Computed values

## InSb (space group F-43m) doped with 2.3×10²⁰ cm⁻³ Te occupying 1.56% of the Sb sublattice, neutral dopant repeated periodically, cell clamped at the dopant-free r2SCAN+rVV10 lattice, SO coupling ignored
TASK on r2SCAN geometries results
remark: not checked against measurements; the sampled k-points may miss some valleys
Fermi level above the conduction band edge (undoped host with as many electrons in jellium): 0.898 eV

## fluorine-doped cubic SrTiO3 (space group Pm-3m), 2.08% O-site substitution, 1.0×10²¹ cm⁻³, neutral dopants arranged periodically, fixed undoped r2SCAN cell, without spin-orbit interaction
HSE06 on r2SCAN geometries results
remark: not checked against measurements; forms that distort the whole host were lower
Fermi level above the conduction band edge: 0.174 eV

## wz-CdSe (P6_3mc) with Ga substituting on 6.25% of the Cd sites, 1.1×10²¹ cm⁻³, neutral dopant repeated periodically, cell clamped at the dopant-free r2SCAN+rVV10 lattice, SO coupling ignored
HSE06 on r2SCAN geometries results
remark: not checked against measurements
Fermi level above the conduction band edge (undoped host with as many electrons in jellium): 1.591 eV

## anatase TiO2 (I41/amd) containing 1.8×10²¹ cm⁻³ substitutional F on O sites (3.12% site fraction), neutral dopants arranged periodically, fixed undoped r2SCAN cell, without spin-orbit interaction
LAK on r2SCAN geometries results
remark: not checked against measurements
Fermi level above the conduction band edge (undoped host with as many electrons in rigid bands): 0.437 eV
density of states at the Fermi level (undoped host with as many electrons in rigid bands): 8.8e+21 per eV per cm³

## cubic ZnS (F-43m) with a 1.56% I fraction on the S sublattice (4.0×10²⁰ cm⁻³), neutral dopants arranged periodically, fixed undoped r2SCAN cell, without spin-orbit interaction
DFT (r2SCAN) results
remark: not checked against measurements
Fermi level above the conduction band edge (undoped host with as many electrons in rigid bands): 0.732 eV
density of states at the Fermi level (undoped host with as many electrons in rigid bands): 1.1e+21 per eV per cm³

## γ-InSe (R3m) with Br on 3.12% of the Se sites (5.3×10²⁰ cm⁻³), bulk layered crystal, periodic array of neutral dopants, site beside 3 In (in its layer's upper half, along z), at the undoped r2SCAN+rVV10 lattice, site symmetry 3m, no spin-orbit coupling
TASK on r2SCAN+rVV10 geometries results
remark: not checked against measurements; another form is close in energy, and other methods may prefer it; the sampled k-points may miss some valleys
Fermi level above the conduction band edge (undoped host with as many electrons in jellium): 0.687 eV

## R3m-structured InGaZnO4 with 4.9×10²⁰ Hf atoms per cubic centimeter in place of 4% of its In atoms, layered host with Ga and Zn in separate planes, neutral periodic dopants, undoped r2SCAN lattice kept, Wyckoff site symmetry 3m, no SOC
LAK on r2SCAN geometries results
remark: not checked against measurements; another form is close in energy, and other methods may prefer it
Fermi level above the conduction band edge (undoped host with as many electrons in jellium): 0.763 eV

## Ga-site-doped GaN (P63mc, [Ti]/([Ti]+[Ga]) = 6.25%, N_Ti = 2.7×10²¹ cm⁻³), dopants neutral and periodically arranged, cell fixed at undoped r2SCAN, Wyckoff site symmetry m, no SOC
LAK on r2SCAN geometries results
remark: not checked against measurements; another form is close in energy, and other methods may prefer it; dopant states pin the Fermi level, so the carrier count is an estimate
Fermi level above the conduction band edge (undoped host with as many electrons in rigid bands): 0.459 eV
density of states at the Fermi level (undoped host with as many electrons in rigid bands): 6.3e+20 per eV per cm³

## α-Ga2O3 in space group R-3c with Zr on 1.56% of its Ga sites, N(Zr) = 6.5×10²⁰ cm⁻³, neutral dopants arranged periodically, fixed undoped r2SCAN cell, without spin-orbit interaction
TASK on r2SCAN geometries results
remark: not checked against measurements
Fermi level above the conduction band edge (undoped host with as many electrons in jellium): 0.825 eV

## InGaZnO4 (R3m) with Ta on 11.1% of the Ga sites (1.4×10²¹ cm⁻³), crystal with Ga and Zn in separate layers, periodic array of neutral dopants, at the undoped r2SCAN lattice, site symmetry m, no spin-orbit coupling
HSE06 on r2SCAN geometries results
remark: not checked against measurements; another form is close in energy, and other methods may prefer it
Fermi level above the conduction band edge (undoped host with as many electrons in jellium): 2.001 eV

## R3m-structured InGaZnO4 with 4.9×10²⁰ Hf atoms per cubic centimeter in place of 4% of its Zn atoms, crystal with separate Ga and Zn layers, neutral dopants in a periodic supercell, undoped r2SCAN lattice parameters, without SOC
TASK on r2SCAN geometries results
remark: not checked against measurements
Fermi level above the conduction band edge (undoped host with as many electrons in jellium): 1.061 eV

## ZnO in the P63mc structure containing 8.8×10²⁰ germanium impurities per cubic centimeter on 2.08% of the zinc lattice positions, ordered doping, neutral 3m-symmetry centers, lattice parameters constrained to undoped r2SCAN values, excluding spin-orbit coupling
HSE06 on r2SCAN geometries results
remark: not checked against measurements
Fermi level above the conduction band edge (undoped host with as many electrons in jellium): 1.507 eV